DFT results

r2SCAN on HSE06 geometries predicts that S on O's site in InGaZnO4 [P2/m] (Ga and Zn ordered in rows, charge +1, spin 1/2, on the O site with 2 Ga and 2 Zn at a mean 2.03 Å, about Cs symmetry) (remark: this charge is never the stable one) has a spin population summed over all Ga atoms of -0.01 electrons, a spin population summed over all In atoms of 0.00 electrons, a spin population summed over all O atoms of 0.46 electrons, a spin population summed over all S atoms of 0.48 electrons and a spin population summed over all Zn atoms of 0.08 electrons.